{"compound": "PdSeI2", "space_group": "P-1", "method": "PBEsol", "a-axis length [Å]": 4.076, "lattice parameter b [Å]": 6.856, "length of lattice vector c [Å]": 8.845, "ρ [g cm⁻³]": 6.470, "mean NN distance [Å]": 2.552, "smallest interatomic separation [Å]": 2.439}
{"compound": "Sr2Ag2Ga", "space_group": "C2/c", "system": "(100) surface, 10.0 Å film", "method": "PET-OMAD-S (machine-learned potential)", "E_surf [J/m^2]": 0.5}
{"compound": "(10-10) HfMoSi surface", "space_group": "P-62m, no. 189", "system": "film 6.1 angstroms in thickness", "method": "r2SCAN", "mean NN distance [Å]": 2.572, "vertical distance between the film's topmost and bottommost nuclei [Å]": 4.476, "smallest interatomic separation [Å]": 2.495}
{"compound": "Mn2FeCo", "system": "(11-20) slab, t ≈ 7 Å, outermost Mn atoms replaced with Ni", "method": "HSEsol", "remark": "doubtful", "work function Φ [eV]": 4.0}
{"compound": "Mn3Pt", "space_group": "Pm-3m, no. 221", "system": "Ru at the Mn position, 8.33% Ru doping", "method": "PBEsol", "remark": "doubtful: the cells may be in different spin or electronic states, so their differences needn't come from the stated change", "total spin moment ms of the cell [μB]": 5.191}
{"compound": "(110) Sr2AgGa surface", "space_group": "P4/mmm, no. 123", "system": "film 10.8 angstroms in thickness", "method": "PBEsol", "work function Φ [eV]": 2.7}
{"compound": "(110) Pt4PdZn5 surface", "space_group": "P4/mmm, no. 123", "system": "film 4.0 angstroms in thickness", "method": "PBEsol", "near-Fermi-level density of states (DOS, window half-width ≈ 0.2 eV) [states/eV per atom]": 0.388}
{"compound": "Pt2Ge", "space_group": "P31m, no. 157", "method": "vdW-DF3-opt1", "near-Fermi-level density of states (DOS, window half-width ≈ 0.4 eV) [states/eV per atom]": 0.226}
{"compound": "(100) MgAuZn2 surface", "space_group": "I4/mmm, no. 139", "system": "film 8.1 angstroms in thickness", "method": "r2SCAN", "E_surf [J/m^2]": 1.1}
{"compound": "Sr2Pb4Te3Se3", "space_group": "C2/m", "method": "HSE06", "formation enthalpy [eV/atom]": -1.0}
{"compound": "ZrNbMoIr", "space_group": "F-43m", "system": "neutral Zr-on-Ir antisite, 32-atom cell", "method": "optB88-vdW", "near-Fermi-level density of states (DOS, window half-width ≈ 0.4 eV) [states/eV per atom]": 0.542}
{"compound": "ε-nickel nitride", "system": "O at the N position, on 1 of 6 sublattice sites", "method": "HSE06", "near-Fermi-level density of states (DOS, window half-width ≈ 0.4 eV) [states/eV per atom]": 0.356}
{"compound": "Y8PtSe3S4", "space_group": "R-3m, no. 166", "system": "neutral interstitial B atom, simulation box of 32 atoms", "method": "r2SCAN", "near-Fermi-level density of states (DOS, window half-width ≈ 0.4 eV) [states/eV per atom]": 0.422}
{"compound": "rocksalt yttrium bismuthide", "method": "r2SCAN", "longitudinal sound velocity vl (polycrystalline) [km s⁻¹]": 3.691, "shear sound speed (polycrystalline) [km s⁻¹]": 2.155, "elastic-constant Debye temperature TD [K]": 225.1}
{"compound": "HfTa2NbC4", "space_group": "Pmm2, no. 25", "method": "vdW-DF2", "near-Fermi-level density of states (DOS, window half-width ≈ 0.4 eV) [states/eV per atom]": 0.321}
{"compound": "CoNi2Al2", "system": "(10-11) slab, slab thickness of about 9 Å, indexed in the ordered cell, Al atoms nearest the surface replaced with Si", "method": "HSE06", "calculated electronic band gap [eV]": 0.0}